Calculated properties

At the r²SCAN level, tetragonal ordered Mg<sub>0.75</sub>Zn<sub>0.25</sub>Al<sub>3</sub> (space group P4/mmm, no. 123) shows a C<sub>11</sub> of 120 GPa, a C<sub>12</sub> of 58.2 GPa, a C<sub>13</sub> of 54.9 GPa, a C<sub>33</sub> of 124 GPa, a C<sub>44</sub> of 43.0 GPa and a C<sub>66</sub> of 44.5 GPa. According to r²SCAN, monoclinic AuPt<sub>6</sub>Rh (space group C2/m, no. 12) has an average atomic basin volume of rhodium from Bader analysis of 13.4 Å^3, an average atomic basin volume of platinum from Bader analysis of 15.7 Å^3 and an average atomic basin volume of gold from Bader analysis of 15.6 Å^3. At the r²SCAN level, hilgardite-type Eu<sub>2</sub>B<sub>5</sub>O<sub>9</sub>Cl shows a minimum B–O interatomic distance of 1.35 Å, a minimum Eu–O interatomic distance of 2.51 Å and a minimum Eu–Cl interatomic distance of 2.95 Å. According to r2SCAN+rVV10, triclinic C<sub>16</sub>H<sub>12</sub>BrN<sub>3</sub>S (space group P-1, no. 2) has a V<sub>zz</sub>(S) of 20.1 ×10²¹ V/m², a η of the EFG at S of 0.09, an absolute value of eQV_zz/h at the sulfur nucleus of 33.7 MHz, a highest-frequency S NQR line of 16.9 MHz, a V<sub>zz</sub>(Br) of 74.0 ×10²¹ V/m² and a η of the EFG at Br of 0.12. According to r2SCAN+rVV10, rhombohedral IrLi<sub>2</sub>Cl<sub>6</sub> (space group R-3, no. 148) has a compression modulus of 20 GPa. According to r²SCAN, hexagonal ZnAuHf<sub>4</sub>N<sub>2</sub> (space group P-6m2, no. 187) has a DOS at E<sub>F</sub> of 0.44 per eV per atom. At the HSE level, orthorhombic CdPbOF<sub>2</sub> (space group Cmcm, no. 63) shows a theoretical band gap of 3.17 eV. At the r2SCAN+U level, monoclinic PtCuLa<sub>2</sub>O<sub>6</sub> (space group P2<sub>1</sub>/c, no. 14) shows a saturation magnetisation μ_0M_s of 0.092 T.